{"compound": "wurtzite GaN", "space_group": "P63mc", "system": "Ca on Ga's site next to Mn on Ga's site, charge +1, spin 1, about Cs symmetry, nucleus: Ga with 4 N at 1.88 to 2.08 Å, 3.31 Å from the atom with the most spin, mean of 2 alike", "method": "PBEsol on HSE06 geometries", "quadrupole coupling eQVzz/h of ⁶⁹Ga [MHz]": 30.6, "net spin on the atom (in its Voronoi cell) [electrons]": 0.007}
{"compound": "reaction Ir(CH2CHCHCH2)(Cp)* → Ir(CH2CHCHCH2)* + (Cp)* on Ir(211)", "method": "optB88-vdW//rev-vdW-DF2", "remark": "the same calculation in rev-vdW-DF2 missed its lab check; DFT didn't follow the whole path", "activation barrier from the adsorbed reactant [eV]": 0.02, "energy of the transition state relative to the gas-phase reactant [eV]": -4.27}
{"compound": "rutile TiO2", "space_group": "P42/mnm", "system": "Y on Ti's site, net spin 1 μB at charge 0 and 0 μB at charge -1", "method": "HSE", "remark": "depends on the cell's size; such energies were too low in their lab check", "vertical emission energy if radiative (electron capture at charge 0) [eV]": 1.72}
{"compound": "Ga-Zn-O in the amorphous phase (Ga:Zn at. ratio 1:1)", "system": "O atom (bonded to 1 Ga and 2 Zn at 1.81 to 2.01 Å), pristine, quenched model 4", "method": "r²SCAN", "remark": "such values missed their lab check; a learned potential made the glass", "quadrupole coupling C_Q of ¹⁷O [MHz]": 4.97, "field-gradient asymmetry η": 0.83}
{"compound": "β-Si3N4(0001) surface with 6.0 Cl atoms and 6.0 NH groups per nm²", "system": "etch step (*N)2(*NH)SiCl + HCl(g) → (*N)(*NH)SiCl2 + *NH (HCl breaking the Si-N back bond (to *N)), 1.50 nm² slab model", "method": "r2SCAN+rVV10", "remark": "the saddle covers only a later part of the step; the saddle may be that of another motion", "Si-Cl distance at the transition state (a bond that the reaction forms) [Å]": 2.13, "N-H distance at the transition state (a bond that the reaction forms) [Å]": 1.00, "Cl-H distance at the transition state (a bond that the reaction breaks) [Å]": 3.88, "Si-N distance at the transition state (a bond that the reaction breaks) [Å]": 3.23, "lower bound on the transition state's imaginary frequency [cm-1]": 277}
{"compound": "amorphous phase of In-Ga-Zn-O with 1:2:1 cation stoichiometry", "system": "O atom (bonded to 1 In, 1 Ga and 1 Zn; 2.84 Å from the defect) at an O vacancy holding one H (charge -1; as H on metal; the missing O was bonded to 1 In, 1 Ga and 1 Zn; nearest metals Zn at 1.7 Å, Ga at 1.9 Å, In at 2.6 Å, Ga at 3.0 Å and Ga at 3.4 Å)", "method": "r²SCAN", "remark": "such values missed their lab check; a learned potential made the glass; it may ionize in a larger cell; metals trap two of the electrons, and in HSE06 such forms are almost never as stable as charge +1", "quadrupole coupling C_Q of ¹⁷O [MHz]": 5.78, "field-gradient asymmetry η": 0.26}
{"compound": "NH2 adsorbed on bare zinc-blende ZnS(110)", "system": "coverage 0.82 per nm², intact", "method": "ωB97M-V//r2SCAN+rVV10", "remark": "the same calculation in r2SCAN+rVV10 missed its lab check", "adsorption energy (negative if bound) [eV]": -1.07}
{"compound": "rutile GeO2", "space_group": "P42/mnm", "system": "vacancy of Ge, net spin 1 μB at charge -3 and 0 μB at charge -4", "method": "r²SCAN", "mass-weighted displacement ΔQ between the charge states (-3/-4) [amu^½ Å]": 0.63, "largest displacement of an atom between the charge states (-3/-4) [Å]": 0.03}
{"compound": "bare Ni(111)", "system": "ordered monolayer of the alcohol C10H5F17O (R-OH → RO* + ½ H2, R = 1H,1H,2H,2H-perfluorodecyl), 2.75 molecules per nm², 1 per cell", "method": "BEEF-vdW on rev-vdW-DF2 geometries", "remark": "not checked against measurements", "reaction energy per molecule (from the uncoated surface and the gas, negative if favourable) [eV]": -1.07, "work function of the uncoated surface [eV]": 5.28}
{"compound": "amorphous In-Ga-Zn oxide (In:Ga:Zn = 2:3:1)", "system": "O atom (bonded to 2 In and 2 Ga; to 2 In and 1 Ga without the defect; 3.69 Å from the defect) at interstitial H (charge -1; as a hydroxyl; nearest metals Ga at 2.4 Å, Ga at 2.5 Å, In at 2.6 Å, Ga at 2.8 Å and In at 3.2 Å)", "method": "LAK on r2SCAN geometries", "remark": "such values missed their lab check; a learned potential made the glass; the structure isn't a minimum in HSE06; metals trap two of the electrons, and in HSE06 such forms are almost never as stable as charge +1; the sign means little, as η is near 1", "quadrupole coupling C_Q of ¹⁷O [MHz]": 2.89}
{"compound": "gaseous Pd(OAc)", "system": "name: (acetato)palladium", "method": "G0W0@ωB97X-D3(BJ)//ωB97X-D3(BJ)", "remark": "not checked against measurements", "binding energy of occupied level 13 (counted from the highest, with levels of like energy grouped) [eV]": 13.6, "binding energy of occupied level 14 (counted from the highest, with levels of like energy grouped) [eV]": 14.2, "binding energy of occupied level 15 (counted from the highest, with levels of like energy grouped) [eV]": 15.6, "binding energy of occupied level 16 (counted from the highest, with levels of like energy grouped) [eV]": 15.8, "binding energy of occupied level 17 (counted from the highest, with levels of like energy grouped) [eV]": 16.0, "binding energy of occupied level 18 (counted from the highest, with levels of like energy grouped) [eV]": 17.8}
{"compound": "initially clean asymmetric-dimer Ge(100)-p(2×2) with HF added to a coverage of 3.1 × 10¹⁴ cm⁻²", "system": "recoil ejection of GeF from the surface, GeF recoiling as a unit along the outward normal, bound to the surface by 3 Ge–Ge bonds, its Ge initially 1.66 Å below the uppermost atom, 1.28 nm² supercell at 0 K", "method": "RPBE on r2SCAN geometries", "remark": "the same calculation in r2SCAN missed its lab check on differences between elements' cohesive energies", "frozen-atom removal energy (to take neutral GeF far away with every atom frozen) [eV]": 4.10}
{"compound": "short-circuited TiN(111)/Hf0.5Zr0.5O2(001)/TiN(111) capacitor with a polar Pca2_1 film and Ti-terminated electrodes", "system": "8 cation planes thick, ordered alloy, rock-salt TiN strained to fit the film, single domain, polarization counted from cubic fluorite, with Si in place of all the outermost cations at its top interface, polarized away from the top interface, planes counted from the interface that the polarization points away from", "method": "r2SCAN+rVV10", "remark": "not checked against measurements; an interface reacted; the film became distorted at an interface", "density of states at the Fermi level in cation plane 7 [per eV per cation]": 0.048, "density of states at the Fermi level in cation plane 8 [per eV per cation]": 0.31}
{"compound": "a single Hf adatom on Pd(100)", "method": "GGA-PBEsol", "distance to the nearest Pd atom (at its lowest site) [Å]": 2.45, "height above the clean surface's outermost atom (at its lowest site) [Å]": 1.48, "Bader charge (at its lowest site) [e]": 1.41, "magnitude of its Hirshfeld spin moment (at its lowest site) [μB]": 0.00}
{"compound": "Cu2O", "space_group": "Pn-3m", "system": "Zn on Cu's site next to interstitial H, charge 0, atom: O with 3 Cu at 1.82 to 1.92 Å and 1 Zn at 1.95 Å, 1.9 Å from the defect", "method": "r2SCAN ΔSCF", "remark": "such values missed their lab check", "core-level O 1s binding-energy shift (relative to the perfect crystal) [eV]": -0.45, "initial-state part of the O 1s shift (relative to the perfect crystal) [eV]": -0.34, "final-state (screening) part of the O 1s shift (relative to the perfect crystal) [eV]": -0.11}
{"compound": "Mo", "space_group": "Im-3m", "system": "solute Mg on the (110) surface, unreconstructed, with the step along [1-11], on the vicinal (5 4 -1) surface with terraces 11.5 Å wide, one Mg per 8.1 Å of step, with Mg in place of a step-edge Mo atom", "method": "GGA-PBEsol", "remark": "converged only to about 0.04 eV", "change in the work function from the clean surface's [eV]": -0.15}